DFT results

Q: What does r²SCAN give for Y2Zr2O7 (Fd-3m) (-0.8% biaxial strain in the (001) plane)?
A: The average electron effective mass is 0.76 m0.

Task: estimate the WC result for orthorhombic Ca2O6TiZr (#38) (in the Sr2ZrTiO6 lattice).
Answer: average electron effective mass 0.69 m0

Task: estimate the GLLB-SC result for hexagonal WS2 (tungsten disulphide) (#194) (+0.75% [1-100] uniaxial strain) (remark: doubtful).
Answer: average electron effective mass 0.54 m0

Q: What does PBE+D3 give for Mg2Cd3Sn3O8 (C2)?
A: The average electron effective mass is 1.03 m0.

Q: What does r²SCAN+D3(BJ) give for tetragonal LaLiO6Ti2 (#123) (remark: doubtful)?
A: The average electron effective mass is 0.65 m0.

Task: estimate the PBE result for LaGaIn2O6 (R3).
Answer: average electron effective mass 0.25 m0

Task: estimate the optB86b-vdW result for monoclinic CGeSe4 (#9).
Answer: average electron effective mass 1.26 m0

Q: What does PBEsol give for tetragonal Cl12Cs3Pt2Rb (#115) (shear strain of +4.5% between the [001] and [100] directions) (remark: doubtful)?
A: The average electron effective mass is 0.99 m0.

Task: estimate the r²SCAN result for monoclinic HgP2 (#14) (remark: doubtful: the gap is so narrow that the bands may be inverted).
Answer: average electron effective mass 0.20 m0

Task: estimate the PBEsol result for orthorhombic VSe (vanadium monoselenide) (#63) (remark: doubtful: the gap is so narrow that the bands may be inverted).
Answer: average electron effective mass 0.28 m0

Task: estimate the PBE result for monoclinic Al3GaN6Sc2 (#8) (-1% equibiaxial strain in (100)) (remark: doubtful).
Answer: average electron effective mass 0.34 m0

Q: What does PBE give for rutile (titania) (+1.2% equibiaxial strain in (110)) (remark: doubtful)?
A: The average electron effective mass is 0.91 m0.
In experiments on unstrained TiO2 (anatase, I41/amd), the electron mass is 1 m_e (single crystal).

Task: estimate the revTPSS result for tetragonal Ba2NbO6Sc (#123) (+3% [110] uniaxial strain, lateral dimensions fixed) (remark: doubtful).
Answer: average electron effective mass 0.43 m0

Task: estimate the PBEsol result for KBiO2 (R-3m).
Answer: average electron effective mass 0.34 m0

Q: What does PBEsol give for monoclinic CdMg5O6 (#12) (+0.75% equibiaxial strain in (001))?
A: The average electron effective mass is 0.31 m0.

Task: estimate the TPSS result for monoclinic Ba2BiO6Ta (#12).
Answer: average electron effective mass 0.48 m0